Simulation summary

the gas-phase reaction TaF4(NiPr2) → TaF4(NHiPr) + propene was studied in transition-state theory on ωB97M-V//PBE0-D3(BJ) (remark: not checked against measurements), where its log10(k∞/s⁻¹) at 200 °C equals -13.4, its log10(k∞/s⁻¹) at 300 °C equals -8.6 and its log10(k∞/s⁻¹) at 400 °C equals -5.3.
Within HSE06 hybrid DFT, tetragonal (P42/nmc) HfO$_2$ with uncompensated O vacancies on 3.12% of the O sites (relaxed lattice, Hf$_{32}$O$_{62}$ simulation cell) (remark: not checked against measurements) is found to have a theoretical E$_{gap}$ (counting any defect levels) of 2.18 eV.
Within r2SCAN ΔSCF on r2SCAN+rVV10 geometries, an O atom (in C2H4O; bonded to C, and to Si of the surface) of reacted MeCHO (inserted into a surface Si-Si bond) on OH- and H-passivated Si(100)-2×1 (one of each per dimer, OH lining one side of the row and H the other) (adsorbed at an areal density of 0.85/nm²) (remark: not checked against measurements; other products may be lower) is found to have a core-level O 1s binding-energy shift (relative to O bonded to C in gaseous MeCHO) of -2.34 eV, an initial-state part of the O 1s shift (relative to O bonded to C in gaseous MeCHO) of 0.30 eV and a final-state (screening) part of the O 1s shift (relative to O bonded to C in gaseous MeCHO) of -2.64 eV.
H_O (one H on an O site) in amorphous In-Ga-Zn oxide with In:Ga:Zn = 4:1:1 (q = +1, H–Ga = 1.59 Å, H–In = 2.40 Å, nearest O at 2.50 Å from H) was studied in r2SCAN meta-GGA (remark: a learned potential made the glass; this method's wavenumbers just missed their lab check), where its wavenumber of the stiffest harmonic H mode equals 1786 cm⁻¹ and its net Bader charge of H equals -0.46 e.
A metal with a share of the trapped electrons at an O vacancy holding one H (charge -1; with two electrons trapped on metals) in a-InGaZnO (In:Ga:Zn = 4:2:3) was studied in HSE06 ΔSCF on r2SCAN geometries (remark: not checked against measurements; a learned potential made the glass; without the cell's charged background, about 0.2 eV higher per unit of positive charge; most sites may ionize in a larger cell; some sites include a lasting rearrangement of the glass; most sites are probably less stable than at charge +1), where its In 3d BE shift vs. the defect-free film's In mean (average of 18 In sites) equals -0.44 eV, its In 3d XPS binding-energy shift from the element's average in the defect-free film (lowest of 18 sites occupied by In) equals -1.13 eV, its In 3d BE shift vs. the defect-free film's In mean (highest of 18 sites occupied by In) equals 0.19 eV, its ΔE$_B$(In 3d) relative to the In average in the defect-free film (mean of the 6 sites coordinated to 3 O) equals -0.54 eV, its In 3d core-level binding energy shift relative to the In average in the defect-free film, averaged over the 3 sites bonded to 3 O and 1 H equals -0.14 eV and its ΔE$_B$(In 3d) relative to the In average in the defect-free film (mean of the 7 sites coordinated to 4 O) equals -0.40 eV.
Within a mean-field microkinetic model on r2SCAN+rVV10//rev-vdW-DF2 (worse than guessing on published processes), thermal ALD of Ir on Ir(111) using sequential pulses of CpIr(C2H4)2, O$_3$ and H$_2$ (doses: 10 Pa for 2 s then 100 Pa for 10 s then 100 Pa for 10 s, with 5 s purges) (remark: this model missed its lab check; the model has no sink for the precursor's carbon, so any that stays limits growth; no growth of Ir; that may be false, as this functional puts deposition too far uphill) is found to have a net areal density of Ir atoms added per cycle at 100 °C of 0.00 atoms/nm².
Ir(C2H4)Cp adsorbed on Si-terminated IrSi(011) (axes b < a < c) was studied in r2SCAN+rVV10//rev-vdW-DF2 (remark: the same calculation in rev-vdW-DF2 missed its lab check), where its ΔE$_f$ (vs. Ir(s), CH$_4$(g), H$_2$(g)) equals 7.41 eV.
Within r2SCAN+rVV10 on r2SCAN geometries, an Cu atom inserted into amorphous Ge$_2$As$_3$Se$_5$ (q = +1, midgap Fermi level, mean over the most stable site in each supercell) (remark: not checked against measurements; a learned potential made the glass; the guest binds to a flaw of the glass in some cells) is found to have a solution energy referenced to bulk Cu of 0.09 eV and a solution energy (atomic Cu reference) of -4.04 eV.
Zn$_{\mathrm{C}}$ in diamond (C) was studied in HSE06 hybrid DFT, where its shortest Zn–C bond length, q = -2 equals 1.79 Å and its Δr(Zn) from the lattice site, q = -2 equals 0.00 Å.
Within r2SCAN+rVV10, the reaction [C6H4N3]* + MoCl5 → Cl* + [C6H4N3]MoCl4 at a full inhibitor layer of benzotriazole (bound by benzotriazole + NH2* → C6H4N3* + NH3; 3.4 per nm²), less one molecule per cell, on a-Si$_3$N$_4$ surface bearing 4.3 NH$_2$ groups and 4.3 NH groups per nm² (lateral cell area: 1.16 nm²) (remark: one patch of a glass that a learned potential made; the slab has a lower form) is found to have a q$_{Bader}$ of the reacting Si atom at the transition state of 3.06 e, a q$_{Bader}$ of the reacting N atom at the transition state of -0.17 e, a q$_{Bader}$ of the reacting Mo atom at the transition state of 2.12 e and a q$_{Bader}$ of the reacting Cl atom at the transition state of -0.64 e.
lone iridium adatom on suspended monolayer graphene with a subnanometre pore of one missing C6 ring, its 6 rim atoms replaced by oxygen was studied in r2SCAN+rVV10 (remark: not checked against measurements; assumes that the spin changes freely), where its out-of-plane migration barrier through the layer from the landing site equals 1.87 eV.
Al(iPr-amd) adsorbed on Al-terminated θ-CuAl2(001) (iPr-amd: N,N'-diisopropylacetamidinate) was studied in RPBE//rev-vdW-DF2 (remark: the same calculation in rev-vdW-DF2 missed its lab check), where its ΔE$_{form}$ (ref. Al(s), CH$_4$(g), NH$_3$(g), H$_2$(g)) equals 8.57 eV.